{"compound": "Fe2TaS3", "space_group": "P21/m", "method": "r²SCAN+rVV10", "mean Bader charge (Fe) [e]": 0.57, "mean Bader charge (Ta) [e]": 1.67, "mean Bader charge (S) [e]": -0.93}
{"compound": "RbAgPaTe3", "space_group": "P21/m", "method": "r²SCAN+rVV10", "band centre from the valence band top (filled shells, Pa 5f) [eV]": -0.72, "electrons per atom (filled shells, Te 5s)": 1.7, "band centre from the valence band top (filled shells, Te 5s) [eV]": -10.96, "electrons per atom (filled shells, Te 5p)": 4.6, "band centre from the valence band top (filled shells, Te 5p) [eV]": -2.48}
{"compound": "Sr2Au3ZnGe4", "space_group": "P-4m2", "method": "DFT-r2SCAN", "nearest neighbours (Au–Ge) [Å]": 2.55, "nearest neighbours (Zn–Ge) [Å]": 2.63, "nearest neighbours (Sr–Ge) [Å]": 3.36}
{"compound": "ZrCo5P2", "space_group": "Immm", "method": "DFT-r2SCAN", "states at the Fermi level per eV per atom of its element (Zr 4d)": 0.23, "states at the Fermi level per eV per atom of its element (Co 3d)": 0.69, "states at the Fermi level per eV per atom of its element (P 3p)": 0.077}